* Fr3Hg2F9 [P-3m1, #164]: r2SCAN average Bader charge of Fr 0.95 e, average Bader charge of Hg 1.54 e, average Bader charge of F -0.66 e
* ordered Cd0.5Zn0.5Se [P-4m2, #115]: r2SCAN+rVV10 average Bader charge of Cd 0.80 e, average Bader charge of Zn 0.84 e, average Bader charge of Se -0.82 e
* Pt5Au3 [Cmmm, #65]: r2SCAN average Bader charge of Pt -0.04 e, average Bader charge of Au 0.06 e
* ZrNiIrSn [F-43m]: r2SCAN average Bader charge of Zr 1.67 e, average Bader charge of Ni -0.37 e, average Bader charge of Ir -1.64 e, average Bader charge of Sn 0.35 e
* ScZr2TaO [P4/mmm, #123]: r2SCAN average Bader charge of Sc 1.40 e, average Bader charge of Zr 0.95 e, average Bader charge of Ta -1.77 e, average Bader charge of O -1.53 e
* In8Ga2Bi [C2/m, #12]: r2SCAN average Bader charge of In 0.08 e, average Bader charge of Ga -0.19 e, average Bader charge of Bi -0.24 e
* Y2W2O9 [P-1]: r2SCAN average Bader charge of Y 2.32 e, average Bader charge of W 3.07 e, average Bader charge of O -1.20 e
* Ni2TiGa [P63/mmc]: r2SCAN average Bader charge of Ni -0.79 e, average Bader charge of Ti 1.48 e, average Bader charge of Ga 0.09 e
* Y3AgAl3Sn2 [P-62m, #189]: r2SCAN average Bader charge of Y 1.56 e, average Bader charge of Ag -1.82 e, average Bader charge of Al 0.35 e, average Bader charge of Sn -1.95 e
* Cs2TiH4F10 [P21/c]: r2SCAN average Bader charge of Cs 0.95 e, average Bader charge of Ti 2.55 e, average Bader charge of H 0.75 e, average Bader charge of F -0.75 e
* AgMg3S4 [Pm-3m]: r2SCAN average Bader charge of Ag 0.56 e, average Bader charge of Mg 1.71 e, average Bader charge of S -1.42 e
* Zr3Mn6P5 [Pmmn]: r2SCAN average Bader charge of Zr 1.60 e, average Bader charge of Mn 0.35 e, average Bader charge of P -1.38 e